a Pt(110) [Fm-3m]/Fe3Al(110) [Fm-3m] stack was studied in r²SCAN+rVV10, where its work of separation equals 5.04 J/m², its shortest distance across equals 2.50 Å and its contact potential equals 0.646 eV. an Ag(111) [Fm-3m]/BaAg5(0001) [P6/mmm] stack was studied in r²SCAN+rVV10, where its work of separation equals 2.13 J/m², its shortest distance across equals 2.82 Å and its contact potential equals 0.278 eV. an InTaO4(010) [P2/c]/HfO2(100) [Pca21] stack was studied in r²SCAN+rVV10, where its work of separation equals 2.67 J/m², its shortest distance across equals 2.14 Å and its interface dipole equals -0.809 eV. Within r²SCAN+rVV10, a Na(110) [Im-3m]/MoS2(0001) [P63/mmc] stack (remark: this method failed a lab check: work of separation) is found to have a work of separation of 0.755 J/m².